With r2SCAN+rVV10, we obtain for a free-standing (001) slab of monoclinic (P21/c) HfO₂ with 6 cation layers (1×2 cell, bare) (remark: not checked against measurements) an average nearest-neighbour bond length in cation plane 1 counted inwards from the surface (mean of upper and lower faces) of 2.040 angstrom, an average nearest-neighbour bond length in cation plane 2 counted inwards from the surface (mean of upper and lower faces) of 2.122 angstrom and an average nearest-neighbour bond length in cation plane 3 counted inwards from the surface (mean of upper and lower faces) of 2.124 angstrom.

With scalar-relativistic r2SCAN, we obtain for an isolated pair of neutral Cd and In atoms (lowest electronic state found, spin-unrestricted) a ⟨S²⟩(R = 0.8 Å) of 0.75, a ⟨S²⟩(R = 0.9 Å) of 0.76, a ⟨S²⟩(R = 1 Å) of 0.76, a ⟨S²⟩(R = 1.1 Å) of 0.76, a ⟨S²⟩(R = 1.2 Å) of 3.75 and a ⟨S²⟩(R = 1.3 Å) of 3.76.